Simulation summary

When monoclinic La<sub>2</sub>Au<sub>5</sub>Sn<sub>3</sub> in C2/c is calculated with r²SCAN, the mean Bader basin volume (La) is 23.8 Å³, the mean Bader basin volume (Au) is 25.2 Å³ and the mean Bader basin volume (Sn) is 21.8 Å³.